Simulation summary

Q: What does r²SCAN give for grain-boundary Ar in fcc Cu (Σ17 symmetric tilt, (410) plane, [001] axis) (segregation site: most open Cu, boundary area per solute atom = 0.79 nm²) (remark: this method missed its lab check)?
A: The E_seg relative to a substitutional site in bulk Cu (negative if bound) is -2.01 eV.